## CsOsF₆ (cesium osmium fluoride) (R3̄m, rhombohedral)
PBEsol results
onset of the high-absorption region (α ≥ 10/μm): 4.441 eV
optical reflectivity at a wavelength of 589 nm: 6.050 %
RI at 589 nm: 1.652
imaginary refractive index (589 nm): 0.000
imaginary refractive index (193 nm): 0.005

## AgZnInS₃ (silver zinc indium sulfide) (P1, triclinic)
HSEsol results
onset of the high-absorption region (α ≥ 10/μm): 3.277 eV
optical reflectivity at a wavelength of 589 nm: 20.14 %
RI at 589 nm: 2.619
imaginary refractive index (589 nm): 0.146
RI at 193 nm: 2.663
imaginary refractive index (193 nm): 1.338

## Ti3Pd3GeSi2 (Imm2)
optPBE-vdW results
onset of the high-absorption region (α ≥ 10/μm): 1.475 eV
optical reflectivity at a wavelength of 589 nm: 63.59 %
RI at 589 nm: 4.200
imaginary refractive index (589 nm): 4.370
RI at 193 nm: 1.001
imaginary refractive index (193 nm): 2.484

## Ta₄SeS₁₁ (Pm, monoclinic)
r2SCAN+rVV10 results
onset of the high-absorption region (α ≥ 10/μm): 1.486 eV
optical reflectivity at a wavelength of 589 nm: 40.71 %
RI at 589 nm: 4.288
imaginary refractive index (589 nm): 0.984
RI at 193 nm: 1.992
imaginary refractive index (193 nm): 2.316

## kieserite-type H₂NiSeO₅, neutral oxygen-site vacancy (next to 2 H), calculated in a cell of 36 atoms
r²SCAN results
onset of the high-absorption region (α ≥ 10/μm): 4.372 eV
optical reflectivity at a wavelength of 589 nm: 9.958 %
RI at 589 nm: 1.922
imaginary refractive index (589 nm): 0.001
RI at 193 nm: 1.830
imaginary refractive index (193 nm): 0.530

## YBiMo₂N₆ (yttrium bismuth molybdenum nitride) (C2/c, monoclinic)
mBJ results
onset of the high-absorption region (α ≥ 10/μm): 2.429 eV
optical reflectivity at a wavelength of 589 nm: 31.29 %
RI at 589 nm: 3.537
imaginary refractive index (589 nm): 0.076
RI at 193 nm: 2.007
imaginary refractive index (193 nm): 1.933

## PtSbAs (P213)
MN15-L results
onset of the high-absorption region (α ≥ 10/μm): 0.974 eV
optical reflectivity at a wavelength of 589 nm: 53.97 %
RI at 589 nm: 5.272
imaginary refractive index (589 nm): 2.545
RI at 193 nm: 1.566
imaginary refractive index (193 nm): 2.321

## PbCdSnSe₃ (lead cadmium tin selenide) (C2, monoclinic)
mTASK results
onset of the high-absorption region (α ≥ 10/μm): 1.881 eV
optical reflectivity at a wavelength of 589 nm: 41.14 %
RI at 589 nm: 4.284
imaginary refractive index (589 nm): 1.092
RI at 193 nm: 1.002
imaginary refractive index (193 nm): 1.792